formula, space group, system, functional, result
SnGeSiS6, Cc, -1% biaxial strain in the (001) plane, r2SCAN, "energy relative to the unstrained cell 0.717 meV/atom; mean in-plane stress, positive in tension -0.391 GPa"
AlCr₄CuTe₈, F4̄3m, "+2.4% uniaxial strain along [110], other dimensions held", MACE-MPA-0 (machine-learned potential), "energy relative to the unstrained cell 3.784 meV/atom; uniaxial stress, positive in tension 1.930 GPa"
H₆Mg₂Os, Fm3̄m, +1% biaxial strain in the (111) plane, PW91, "energy relative to the unstrained cell 0.588 meV/atom; mean in-plane stress, positive in tension 1.617 GPa"
As₃Ga₄P, R3m, "-4.5% uniaxial strain along [0001], other dimensions held", PET-OMAD-S (machine-learned potential), "energy relative to the unstrained cell 19.82 meV/atom; uniaxial stress, positive in tension -6.594 GPa"
Ni6BSi2, P-62m, +0.8% biaxial strain in the (10-10) plane, PET-OMAD-S (machine-learned potential), "energy relative to the unstrained cell 1.131 meV/atom; mean in-plane stress, positive in tension 2.260 GPa"
CGe₃Si₃Sn, Cm, +2.4% uniaxial strain along [001], PBE, "energy relative to the unstrained cell 5.186 meV/atom; uniaxial stress, positive in tension 3.343 GPa"
AlGaO₃, Cm, -2% uniaxial strain along [001], PBEsol, "energy relative to the unstrained cell 3.238 meV/atom; uniaxial stress, positive in tension -4.965 GPa"
As₃In₄P, P4̄3m, "+2.25% uniaxial strain along [001], other dimensions held", PBEsol, "energy relative to the unstrained cell 3.298 meV/atom; uniaxial stress, positive in tension 1.790 GPa"
Ge₂Pd₆Si, P6̄, +2.25% shear strain between [0001] and [11-20], PET-OMAD-S (machine-learned potential), energy relative to the unstrained cell 1.663 meV/atom; shear stress 1.641 GPa
IrRh, Pmmm, -1% uniaxial strain along [001], PET-MAD-S 1.6 (machine-learned potential), "energy relative to the unstrained cell 2.052 meV/atom; uniaxial stress, positive in tension -4.720 GPa"
alpha-quartz silicon(IV) oxide, P3₂21, -0.5% biaxial strain in the (0001) plane, non-SCC DFTB (tight binding), "energy relative to the unstrained cell 0.148 meV/atom; mean in-plane stress, positive in tension -0.379 GPa"
GeSi7, P-43m, -2.25% biaxial strain in the (001) plane, PBE, "energy relative to the unstrained cell 11.22 meV/atom; mean in-plane stress, positive in tension -3.957 GPa"
LaO₆Y₃, R3, +1.2% biaxial strain in the (0001) plane, PBEsol, "energy relative to the unstrained cell 3.677 meV/atom; mean in-plane stress, positive in tension 3.440 GPa"
B₃CoNi₂, Amm2, +3% biaxial strain in the (001) plane, SevenNet-l3i5 (machine-learned potential), "energy relative to the unstrained cell 12.91 meV/atom; mean in-plane stress, positive in tension 8.513 GPa"
Au₅Ca, F4̄3m, -2% biaxial strain in the (111) plane, CHGNet 0.3.0 (machine-learned potential), "energy relative to the unstrained cell 4.479 meV/atom; mean in-plane stress, positive in tension -2.114 GPa"
AgCoMnSn, F4̄3m, "+1.6% uniaxial strain along [111], other dimensions held", SevenNet-l3i5 (machine-learned potential), "energy relative to the unstrained cell 1.795 meV/atom; uniaxial stress, positive in tension 2.215 GPa"
MgS₃TeZn₃, P3m1, +1.5% uniaxial strain along [11-20], MACE-MPA-0 (machine-learned potential), "energy relative to the unstrained cell 0.925 meV/atom; uniaxial stress, positive in tension 0.854 GPa"
GeSi2, C2/m, +3% biaxial strain in the (001) plane, Tersoff (force field), "energy relative to the unstrained cell 19.03 meV/atom; mean in-plane stress, positive in tension 4.704 GPa"
AlInMgO₄, R3m, +1% uniaxial strain along [0001], PBEsol, "energy relative to the unstrained cell 0.622 meV/atom; uniaxial stress, positive in tension 1.974 GPa"
Ba2Cd2BiAsF2, P4mm, +1% biaxial strain in the (001) plane, PET-MAD-S 1.6+D3(BJ) (machine-learned potential), "energy relative to the unstrained cell 0.971 meV/atom; mean in-plane stress, positive in tension 0.604 GPa"
MoO₉W₂, Cmmm, +1.2% biaxial strain in the (001) plane, PBEsol, "energy relative to the unstrained cell 5.620 meV/atom; mean in-plane stress, positive in tension 5.290 GPa"
AlGaIn₂Sb₄, Pmm2, -1% biaxial strain in the (001) plane, SevenNet-l3i5 (machine-learned potential), "energy relative to the unstrained cell 1.051 meV/atom; mean in-plane stress, positive in tension -0.509 GPa"
F₃Nb₂O₂, C2/c, "+3% biaxial strain in the (001) plane, other dimensions held", PBEsol, "energy relative to the unstrained cell 16.95 meV/atom; mean in-plane stress, positive in tension 7.122 GPa"
MgZn3Se2Te2, P3m1, +1.6% biaxial strain in the (0001) plane, PET-OMat-S (machine-learned potential), "energy relative to the unstrained cell 3.810 meV/atom; mean in-plane stress, positive in tension 1.347 GPa"